DFT results

r²SCAN+rVV10 predicts that Cu(001)/Ta2O5(110) has an interfacial distance of 2.05 Å. HSE06+SOC gives the HgZnTe (Hg content 50%)–MgTe heterointerface, (110) orientation, at the in-plane lattice constant of Hg0.5Zn0.5Te a barrier height for electrons going from Hg0.5Zn0.5Te to MgTe of 1.40 eV, a barrier height for holes going from Hg0.5Zn0.5Te to MgTe of 0.882 eV, a calculated bandgap of Hg0.5Zn0.5Te of 0.709 eV and a calculated bandgap of MgTe of 2.99 eV. r²SCAN+rVV10 predicts that hexagonal NbN(10-12)/tetragonal Cu2ZnSnSe4(001), coincidence cell 4 (remark: this method failed a lab check: work of separation) has an ideal work of separation of 3.16 J m⁻². r²SCAN+rVV10 predicts that trigonal Sm2O2S(0001)/monoclinic Ba3P14(010) has an ideal work of separation of 0.417 J m⁻², a minimum interfacial distance of 2.53 Å and a dipole potential step across the interface of -1.05 eV. r²SCAN+rVV10 with HSE06 band edges gives the monoclinic PaOBr3(001)/orthorhombic Nd2S3(101) heterojunction, coincidence cell 2 (remark: 4f levels left out) a barrier height for holes going from PaOBr3 to Nd2S3 of -1.80 eV and a barrier height for electrons going from Nd2S3 to PaOBr3 of -0.428 eV. r²SCAN+rVV10 predicts that trigonal La2O3(01-11)/tetragonal YPO4(100) has an ideal work of separation of 1.29 J m⁻², a minimum interfacial distance of 2.15 Å and a dipole potential step across the interface of -1.34 eV. r²SCAN+rVV10 predicts that CdI2-type PdTe2(0001)/orthorhombic Y3GaO6(110) has a minimum interfacial distance of 2.91 Å and a dipole potential step across the interface of 0.421 eV. DFT (r2SCAN) predicts that NaNiSbO4 (P2/c) has a K0 of 79 GPa.